r2SCAN gives Bi at the bcc Mo Σ11 (332)[1-10] symmetric tilt boundary (replacing Mo at the most compressed boundary site, coverage of one solute atom per 0.93 nm²) (remark: this method missed its lab check) a solute binding energy relative to a substitutional site in bulk Mo, negative if bound of 0.15 eV.